We ran r2SCAN+rVV10 on CoCp(CO)2 adsorbed on bare bixbyite Y2O3(111) (molecularly adsorbed at 0.52 per nm²) and found that its largest change in C-C bond length on adsorption is -0.013 Å.